Crystal & Case & Theory & Remark & Result \\
\hline
(10-10) surface of fluorinated wurtzite-type ZnO, 11.9 F atoms/nm² & ligand transfer F* + SiHCl(CH3)2 → Cl* + SiHF(CH3)2, which hands Cl to a top Zn atom (originally bonded to 4 F and 1 O), A = 1.34 nm² per surface cell & r²SCAN+rVV10 & the surface is metastable, as it has a lower form & TS Bader partial charge on the reacting F atom -0.85 e; TS Bader partial charge on the reacting Si atom 2.92 e; TS Bader partial charge on the reacting Cl atom -0.66 e \\
Ta(110) with 0.8 F per nm² on its terrace & etch step *TaOF2 + *F → TaOF3(g) (the Ta is an adatom, and takes F from the terrace), 1.23 nm² cell & r²SCAN+rVV10 & its electronic state is in doubt & TS Bader partial charge on the reacting F atom -0.77 e \\
CaF2 (111) & ligand transfer F* + Si(CH3)4 → CH3* + SiF(CH3)3, which hands CH3 to a top Ca atom (originally bonded to 7 F), A = 1.52 nm² per surface cell & r²SCAN+rVV10 & - & TS Bader partial charge on the reacting F atom -0.90 e; TS Bader partial charge on the reacting Si atom 2.98 e; TS Bader partial charge on the reacting C atom -0.52 e \\
Cu(100) with 8.9 F/nm² on the terrace & etch step *CuF + *F → CuF2(g) (the Cu is an adatom, and takes F from the terrace), A = 1.01 nm² per surface cell & r²SCAN+rVV10 & the saddle may be that of another motion & TS Bader partial charge on the reacting F atom -0.70 e \\
amorphous-phase Al2O3, θ(F) = 7.2 nm⁻² & ligand transfer F* + AlCl(CH3)2 → CH3* + AlFCl(CH3), which hands CH3 to a top Al atom (originally bonded to 2 O and 2 F), A = 1.11 nm² per surface cell & r²SCAN+rVV10 & one patch of a glass that a learned potential made; the surface is metastable, as it has a lower form & TS Bader partial charge on the reacting F atom -0.92 e; TS Bader partial charge on the reacting C atom -0.68 e \\
Re(0001) with 1.0 F/nm² on the terrace & etch step *ReF + *F → ReF2(g) (the Re is an adatom, and takes F from the terrace), A = 1.05 nm² per surface cell & r²SCAN+rVV10 & - & TS Bader partial charge on the reacting F atom -0.70 e \\
clean Rh(111) slab & etch step HF(g) → F (on 3 Rh) + H (on 3 Rh) (HF breaking its H-F bond), A = 0.99 nm² per surface cell & r²SCAN+rVV10 & r2SCAN+rVV10's magnetism here may be an artefact & TS Bader partial charge on the reacting F atom -0.62 e; TS Bader partial charge on the reacting H atom 0.23 e \\
W(110) with 0.9 F/nm² on the terrace & etch step *WO2 + *F → WO2F(g) (the W is an adatom, and takes F from the terrace), A = 1.13 nm² per surface cell & r²SCAN+rVV10 & - & TS Bader partial charge on the reacting F atom -0.73 e \\
amorphous-phase HfO2, θ(F) = 6.7 nm⁻² & ligand transfer F* + NbCl5 → Cl* + NbFCl4, which hands Cl to a top Hf atom (originally bonded to 5 F and 1 O), A = 1.19 nm² per surface cell & r²SCAN+rVV10 & one patch of a glass that a learned potential made; the surface is metastable, as it has a lower form & TS Bader partial charge on the reacting F atom -0.77 e; TS Bader partial charge on the reacting Nb atom 2.53 e; TS Bader partial charge on the reacting Cl atom -0.67 e \\
sixfold-coordinated site on the α-AlF3 (01-12) surface & ligand transfer F* + SiCl4 → Cl* + SiFCl3, which hands Cl to a top Al atom (originally bonded to 6 F; already with 2 Cl in place of as many F), A = 1.92 nm² per surface cell & r²SCAN+rVV10 & the saddle covers only part of the step & TS Bader partial charge on the reacting F atom -0.90 e; TS Bader partial charge on the reacting Si atom 3.03 e; TS Bader partial charge on the reacting Cl atom -0.74 e \\
Nb(110) with 0.8 F/nm² on the terrace & etch step *NbOF + *F → NbOF2(g) (the Nb is an adatom, and takes F from the terrace), A = 1.23 nm² per surface cell & r²SCAN+rVV10 & - & TS Bader partial charge on the reacting F atom -0.81 e \\
Mo(110) with 3.6 F per nm² on its terrace & etch step *MoOF3 + *F → MoOF4(g) (the Mo is an adatom, and takes F from the terrace), 1.12 nm² cell & r²SCAN+rVV10 & other bonds change too; the saddle may be that of another motion & TS Bader partial charge on the reacting F atom -0.63 e \\
amorphous HfOF2 & ligand transfer F* + AlCl(CH3)2 → CH3* + AlFCl(CH3), which hands CH3 to a top Hf atom (originally bonded to 6 F), 1.39 nm² cell & r²SCAN+rVV10 & one site of one small amorphous model & TS Bader partial charge on the reacting F atom -0.85 e; TS Bader partial charge on the reacting Hf atom 2.85 e; TS Bader partial charge on the reacting Al atom 2.46 e; TS Bader partial charge on the reacting C atom -0.77 e \\
ZnF2 (110) & ligand transfer F* + AlCl(CH3)2 → CH3* + AlFCl(CH3), which hands CH3 to a top Zn atom (originally bonded to 5 F), A = 1.65 nm² per surface cell & r²SCAN+rVV10 & - & TS Bader partial charge on the reacting F atom -0.85 e; TS Bader partial charge on the reacting Al atom 2.51 e; TS Bader partial charge on the reacting C atom -0.50 e \\
fluorinated β-Ga2O3(010), with 11.6 F per nm² & ligand transfer F* + GaCl3 → Cl* + GaFCl2, which hands Cl to a top Ga atom (originally bonded to 3 F and 2 O), 1.37 nm² cell & r²SCAN+rVV10 & the surface is metastable, as it has a lower form & TS Bader partial charge on the reacting F atom -0.76 e; TS Bader partial charge on the reacting Cl atom -0.59 e \\
Ru(0001) with 4.0 F/nm² on the terrace & etch step *RuF4 + *F → RuF5(g) (the Ru is an adatom, and takes F from the terrace), A = 1.01 nm² per surface cell & r²SCAN+rVV10 & its electronic state is in doubt & TS Bader partial charge on the reacting F atom -0.66 e \\